formula, space group, case, experimental value, theory, remark, result
Ti2Sn3, Cmce, "(100) surface, ending in TiSn over TiSn2 and, on the other side, ending in TiSn2 over TiSn", -, r²SCAN, -, surface energy averaged over both terminations 1.20 J/m2; average isotropic surface stress (positive = tensile) 0.4 N/m
K6Na3GaSb4, P6_3/mmc, "Si_Ga, defect formation energy minimized over growth conditions", -, r2SCAN+rVV10 with HSE06 band edges, -, defect formation energy at mid-gap 0.11 eV
FeAl3 (111) surface, P4_2/mnm, "outermost layer 2 Al, subsurface Fe, from the bulk band edges", -, HSE06, -, conduction band minimum below the vacuum level 3.82 eV
LaNi2AsN, Cmcm, "(010) surface, ending in 2 Ni over As", -, r²SCAN, -, work function 4.81 eV
Ba2VAsO7, P-1, random alloy, -, r²SCAN, -, atomic volume 16.5 Å3/atom
PbTiO3, C2/m, -, "PbTiO3 (tetragonal, P4mm): formation enthalpy = -1145.2 kJ/mol (298 K)", r2SCAN+rVV10, -, enthalpy of formation -2.54 eV per atom
AlN, -, B_Al-V_N complex, -, r²SCAN, B_Al–v_N(-3) can rearrange into a lower defect; B_Al–v_N can rearrange into a lower defect, (-/3-) CTL above the VBM 4.90 eV
Mo0.938Cr0.062Te2, P6_3/mmc, random alloy, -, r2SCAN+rVV10, -, atomic volume 25.7 Å3/atom
Rb3PdH5, P4/mbm, "interstitial Rb, in equilibrium with the phases into which the crystal would decompose", -, r2SCAN with HSE06 band edges, further charges may be stable, defect formation energy at mid-gap 0.48 eV
MgGa2GeN4, I-42m, "C_N, defect formation energy minimized over growth conditions", -, r2SCAN with HSE06 band edges, -, defect formation energy at the valence band maximum (q = +1) 2.34 eV; defect formation energy at the valence band maximum (q = 0) 2.55 eV; defect formation energy at the valence band maximum (q = -1) 4.36 eV
Bi2Mg4O9, P-3c1, Gd_Bi, -, HSE06, 4f levels left out, (-/2-) CTL above the VBM 1.84 eV; (-/2-) CTL below the CBM 1.00 eV
AgCuIn2S4 (110) surface, I-4, "outermost layer CuInS2, subsurface S, from the bulk band edges", -, r²SCAN, -, E_vac − E_VBM 5.46 eV